DFT results

Crystal & Space group & System & Theory & Remark & E$_{rel}$ (reference: Pmm2 ordering, 60% unlike pairs) [meV/atom] \\
\hline
FeCoNi$_{2}$B$_{4}$ & Pmm2, no. 25 & Pmm2 order with 20% unlike pairs & DFT (LDA) & doubtful: it includes the strain energy of another functional's geometry & 3.143 \\